Computed values

Crystal  Space group  System  Method  Remark  Formation enthalpy [eV]
TaMoCo5Al  Amm2  neutral Al-on-Co antisite (site 3 of 3), 32-atom cell, from the pure elements  r²SCAN  -  -0.11
CrAlSe3  No. 36  V_Al (q = 0) center, 30 atoms per supercell, pure elements as reference  rVV10  -  3.54
ScAl2Si  No. 119  V_Al (q = 0) center (site 2 of 2), 36 atoms per supercell, pure elements as reference  PET-MAD-S 1.6 (machine-learned potential)  -  1.53
IrCu2Al3  No. 123  V_Cu (q = 0) center, 24 atoms per supercell, pure elements as reference  GGA-PBEsol  -  0.26
SnGe4  Cm  neutral Ge vacancy (site 8 of 8), 30-atom cell, Ge-rich  MACE-MPA-0 (machine-learned potential)  -  1.02
HfWZn4  No. 216  N_i (q = 0) center, 24 atoms per supercell, pure elements as reference  AM05  doubtful: it includes the strain energy of another functional's geometry  -0.54
ZnTiN2  No. 122  V_Zn (q = 0) center, 40 atoms per supercell, pure elements as reference  HSE  doubtful: it includes the strain energy of another functional's geometry  6.08
Ga6AlN7  Cm  neutral N vacancy (site 2 of 7), 28-atom cell, from the pure elements  HSE  doubtful: it includes the strain energy of another functional's geometry  4.10
MgZr3N  No. 221  Mg_Zr (q = 0) center, 35 atoms per supercell, pure elements as reference  PET-MAD-S 1.6 (machine-learned potential)  -  1.12
MgNi3  No. 115  V_Ni (q = 0) center (16-fold site), 24-atom simulation cell, Mg-rich chemical potentials  SevenNet-l3i5 (machine-learned potential)  -  0.68
Re2SeTe3  No. 2  Re_i (q = 0) center, 36 atoms per supercell, pure elements as reference  DFT-LDA  doubtful: it includes the strain energy of another functional's geometry  4.11
LaZrNi8B2  P6/mmm  neutral La-on-Ni antisite (6-fold site), 36-atom cell, from the pure elements  HSE  doubtful: it includes the strain energy of another functional's geometry  1.09